We ran rev-vdW-DF2 on an ordered monolayer of the carboxylic acid C9H18O2 (R-COOH → RCOO* + H*, R = octyl, H* on a surface anion) on bare AlN(10-10) (3.24 molecules per nm², 1 per cell) (remark: this kind of calculation missed its lab check; such tilts were far too large) and found that its chain tilt θt away from the perpendicular to the surface is 53 degrees.
We ran optB88-vdW//rev-vdW-DF2 on the reaction Rh(acac)(cod)* → Rh(cyclo[CCH2CH2CHCHCH2CH2CH])(acac)* + H* on Rh(211) precovered with 7.9 NH per nm² (1.78 nm² cell, acac: acetylacetonate, cod: 1,5-cyclooctadiene) (remark: the same calculation in rev-vdW-DF2 missed its lab check on clean surfaces' barriers; the surface itself rearranges; the layer rearranges into a higher form than its reference, and a lower one may exist) and found that its intrinsic activation energy of the surface step, from the adsorbed reactant is 1.41 eV.
We ran rev-vdW-DF2 on the reaction Ru(tmm)(CO)2* → Ru(CO)2* + tmm* on Al/Ru-terminated RuAl(110) (tmm: trimethylenemethane) and found that its breaking Ru-C bond distance at the TS is 2.38 Å, its imaginary frequency of the transition state (magnitude, rigid slab) is 89 1/cm, its net Bader charge of the adsorbate at the transition state is -1.89 e and its ZPE difference between transition state and initial state is -0.01 eV.
When Sb substituting for Zn in wurtzite zinc oxide (P63mc) (total spin moment of 0 μB in the +3 charge state and 1 μB in the +2 charge state, with a metastable structure in the +3 charge state) is calculated with DD-r²SCAN (remark: one charge is never the lowest (negative U); such barriers missed their lab check, and real ones can be far lower), the classical h⁺ capture barrier (CCD curve crossing, q_initial = +2) is 0.06 eV.
We ran r²SCAN+rVV10 on a surface Ir atom (bonded to O and 9 Ir, and to I of the adsorbate; 1.2 Å below the adsorbate-free surface's top heavy atom; one of 2 alike) beside intact adsorbed TiI4 on 0.25 ML O(fcc)/Ir(111)-(2×2) (adsorbate coverage of 0.98 per nm²) (remark: at best metastable, as a reacted form is lower; a bond of the surface opens) and found that its internuclear distance of the iridium-oxygen bond is 2.02 Å, its shortest Ir–Ir bond is 2.58 Å, its longest Ir–Ir bond length is 2.97 Å and its Ir–I bond length to the adsorbate is 2.80 Å.
When an added Au atom in a-Si2N2O (charge state q = +1, electron chemical potential at midgap, average over the cells' most stable sites) is calculated with PBEsol on r²SCAN geometries (remark: not checked against measurements; a learned potential made the glass), the solution energy relative to bulk Au is 2.53 eV and the solution energy relative to an isolated Au atom is -1.20 eV.
We ran HSE06 on r²SCAN geometries on an In atom (neighbours O at 2.13, 2.15, 2.16, 2.17, 2.19 and 2.31 Å; nearest metal Ga at 2.95 Å; 2.83 Å from the defect) at interstitial H (charge +1; as a hydroxyl; nearest metals Ga at 2.5 Å, In at 2.6 Å, Ga at 2.6 Å, Ga at 2.7 Å and In at 2.8 Å) in amorphous In-Ga-O with In:Ga = 1:1 (remark: such values missed their lab check, which had only other elements; a learned potential made the glass; includes a lasting rearrangement of the glass) and found that its ¹¹⁵In C_Q is -170 MHz and its EFG asymmetry parameter η is 0.34.
We ran harmonic transition-state theory on RPBE//rev-vdW-DF2 on the reaction Al(CH3)2Cl* → Al(CH3)2* + Cl* on Al/Sc-terminated Al3Sc(111) precovered with 2.5 acac per nm² (2.03 nm² cell, acac: acetylacetonate) (remark: the barrier may be too high, as the path starts above the reactants' lowest state; may be too fast, as any rise to the separated fragments isn't counted) and found that its log10 k_fwd (s⁻¹) at 200 °C is 10.1, its log10 k_fwd (s⁻¹) at 300 °C is 10.5, its log10 k_fwd (s⁻¹) at 400 °C is 10.8 and its log10 of the reactive uptake coefficient at 300 °C, excluding site blocking by the layer is -1.0.
We ran a collision-limit estimate on PBE0-D3(BJ) on the gas-phase reaction AlH3(py) → AlH3 + pyridine (py: pyridine) (remark: not checked against measurements) and found that its upper-bound log10 k(p→∞) at 200 °C, with k in s⁻¹ is 2.9, its upper-bound log10 k(p→∞) at 300 °C, with k in s⁻¹ is 5.4 and its upper-bound log10 k(p→∞) at 400 °C, with k in s⁻¹ is 7.1.
When diffusion of the interstitial H along the Σ9 (221)[1-10] symmetric tilt grain boundary in fluorite CoSi2 is calculated with RPBE (remark: not checked against measurements), the segregation energy relative to the same defect in bulk CoSi2 (negative = favourable) is -0.63 eV.
We ran ωB97M-V/SMD//B3LYP-D4 on the first intermediate of Si-N bond cleavage in the SiCN cluster model SiF3-N(CH3)2 by HF in the presence of H3O⁺ in aqueous solution (3 further explicit waters, etchant at 1 mol/L, its parts already together, associative path; at this point: adduct) and found that its WBI(Si–N_leaving) is 0.47, its IAO-derived charge of the silicon center is 2.06 e and its IAO-derived partial atomic charge on the N being displaced is -0.49 e.
When ruthenium deposition on the (10-15) face of ruthenium by thermal ALD with successive exposures to Ru(2,4-dimethylpentadienyl)(EtCp) and H2O (doses: 10 Pa for 2 s then 100 Pa for 10 s, with 5 s purges, dmpd: 2,4-dimethylpentadienyl) is calculated with a mean-field microkinetic model on optB88-vdW//rev-vdW-DF2 (worse than guessing on published processes) (remark: this model missed its lab check; every site acts as a step edge in the model; the precursor already loosens a ligand as it lands; the model has no sink for the precursor's carbon, so any that stays limits growth; self-limited growth), the net Ru growth per cycle at 300 °C is 1.8 atoms/nm² and the net Ru growth per cycle at 400 °C is 1.9 atoms/nm².
When the MoI4* + Si* → MoI3* + SiI* step on Si-terminated Mo3Si(110) bearing a Si precoverage of 17.7 atoms per nm² (supercell area of 1.35 nm²) is calculated with rev-vdW-DF2 (remark: this method puts whole depositions too far uphill; the surface itself rearranges; the search may have missed a lower arrangement of the layer), the surface reaction energy ΔE, each adsorbate in its own cell is -1.21 eV.
When a C atom (bonded to 2 H, C and Al; one of 2 alike) of intact adsorbed AlEt3 on bare monoclinic HfO2(001) (coverage 0.95 per nm²) is calculated with r²SCAN ΔSCF on r²SCAN+rVV10 geometries (remark: its lab check passed, but had no case like this; the surface is metastable, as it has a lower form; at best metastable, as a reacted form is lower), the C 1s core ionization energy (relative to the vacuum level of the surface with no adsorbate, calibrated using one experimental peak) is 288.72 eV.
We ran DFT-r2SCAN on an unsaturated As bond with As, Ga and In back-bonds, one each, near the interface of Al2O3 on As-terminated In0.5Ga0.5As(001) (1.4 Å into the In0.5Ga0.5As from interface 2, the lower As-terminated (001) face of In0.5Ga0.5As against Al2O3, total charge 0, reaction: among the atoms of As• + H2S, a step that forms As-S) (remark: one path at one site in one model; a more direct path may be much lower; a doubtful saddle; no saddle lies above both ends; not checked against measurements) and found that its relative energy of the transition state (zero: separated neutral dangling bond and H2S gas molecule) is -0.18 eV.
We ran r²SCAN with semicore states on an O atom (bonded to 1 Ga and 2 Zn at 1.84 to 2.01 Å) in amorphous Ga-Zn-O with Ga:Zn = 1:2 (defect-free, melt-quenched sample 7) (remark: such values missed their lab check; a learned potential made the glass) and found that its nuclear quadrupole coupling constant C_Q of ¹⁷O is -3.81 MHz.
When Ge substituting for Zr neighboring a vacancy on the O sublattice in monoclinic zirconia (P21/c) (charge -1, spin 1/2, on the O site with 3 Zr at a mean 2.09 Å, about C1 symmetry, nucleus: O with 3 Zr at 2.07 to 2.16 Å, 2.93 Å from the atom with the most spin) is calculated with r²SCAN on HSE06 geometries (remark: in a test radical the isotropic part was over 25% off the all-electron value), the ¹⁷O isotropic hyperfine coupling constant is -16.1 MHz and the anisotropic part b of the ¹⁷O hyperfine interaction (A∥ = a_iso + 2b) is -2.29 MHz.
We ran transition-state theory with Eckart tunneling on PW6B95-D3(BJ)//ωB97X-D3(BJ) on the gas-phase protolysis W(OH)2Br3 + H2O → W(OH)3Br2 + HBr (remark: the same calculation in ωB97M-V missed its lab check on rates; strong spin-orbit coupling is left out) and found that its log₁₀ of the second-order rate constant (cm³ molecule⁻¹ s⁻¹) in the infinite-pressure limit at 100 °C is -16.6, its log₁₀ of the second-order rate constant (cm³ molecule⁻¹ s⁻¹) in the infinite-pressure limit at 200 °C is -16.0, its log₁₀ of the second-order rate constant (cm³ molecule⁻¹ s⁻¹) in the infinite-pressure limit at 300 °C is -15.6 and its log₁₀ of the second-order rate constant (cm³ molecule⁻¹ s⁻¹) in the infinite-pressure limit at 400 °C is -15.2.
When Ru substituting for Al in Al3InP4 (P-43m) (ordered alloy) is calculated with DD-RSH-CAM (remark: less sure for a partly filled d or f shell; a charge may not be stable), the (−/2−) CTL above the VBM is 2.25 eV and the (−/2−) CTL below the CBM is 0.30 eV.
When substitutional Ga on an Hf site near the amorphous HfO2/amorphous InGa3Zn2O8 interface (0.8 Å from interface 2 in a-HfO2, coordinated by 6 O) is calculated with TASK (remark: one site in one model; involves a charge at which the stack's own anions bond to each other; the same calculation in HSE06 missed its lab check), the effective correlation energy U for defect charge q = 0 is -0.48 eV.
We ran DD-r²SCAN on the P self-interstitial in cubic indium phosphide (F-43m) (net magnetization 0 μB (q = +3), 1 μB (q = +2)) (remark: one charge is never the lowest (negative U); one vibration describes it poorly; from an extrapolated curve; such barriers missed their lab check, and real ones can be far lower) and found that its classical electron capture barrier at charge +3 from the configuration coordinate diagram is 0.36 eV.
When nitrogen on the silicon sublattice at the Si-core 30° Shockley partial dislocation in SiC (silicon carbide) (F-43m) (Burgers vector 1/6⟨112⟩, line along ⟨110⟩, glide plane (111), core structure: glide set, with its core atoms paired along the line, one defect per 12.3 Å of line) is calculated with DFT-r2SCAN (remark: this method missed its lab check in Si), the Eb to the dislocation (Eb > 0 attractive), EF − E_VBM = 0.49 eV is 2.92 eV and the Eb to the dislocation (Eb > 0 attractive), EF − E_VBM = 1.72 eV is 3.41 eV.
When Mn interstitial inside the layer of free-standing monolayer 2H-MoTe2 is calculated with rev-vdW-DF2 (remark: its spin or shape changed in this method; such values missed their lab check), the (+/0) CTL above the VBM is 0.24 eV, the (+/0) CTL below the CBM is 0.87 eV and the absolute (+1/0) transition level (vacuum level = 0) is -4.84 eV.
We ran HSE06 on r²SCAN geometries on the recoil ejection of Si from the surface of α-cristobalite SiO2(101) with 4.9 single silanols per nm², then modified (OH replaced by Cl: 1.2 per nm²) (PKA: Si with 4 Si–O bonds to the surface, depth from topmost atom: 2.77 Å, direction: outward normal, cell: 1.63 nm², temperature: 0 K) (remark: not checked against measurements) and found that its E_removal (neutral Si to infinite separation, unrelaxed) is 21.50 eV.